Within PBEsol, ordered KAuSe₀.₅S₁.₅ [Amm2] is found to have a polycrystalline longitudinal sound velocity of 2.813 km/s, a v_t (polycrystal) of 1.513 km/s and an elastic-constant Debye temperature T_D of 172.1 K.
Within BLYP, ordered In₀.₅Ga₀.₂₅Al₀.₂₅P [R3m] (in the unit cell of In₂GaAlAs₄) is found to have a computed minimum direct energy gap of 0.355 eV.